DFT results

hexagonal La3CuAu2In3 [P-62m] was studied in r2SCAN, where its lanthanum 5d density of states at the Fermi energy per eV per lanthanum atom equals 0.67, its lanthanum 4f density of states at the Fermi energy per eV per lanthanum atom equals 0.070, its copper 3d density of states at the Fermi energy per eV per copper atom equals 0.060, its gold 5d density of states at the Fermi energy per eV per gold atom equals 0.054, its indium 5s density of states at the Fermi energy per eV per indium atom equals 0.034 and its indium 5p density of states at the Fermi energy per eV per indium atom equals 0.41.
Within r2SCAN, orthorhombic MoMnB2 [Amm2] is found to have a Fermi-level density of states of 0.22 per eV per atom.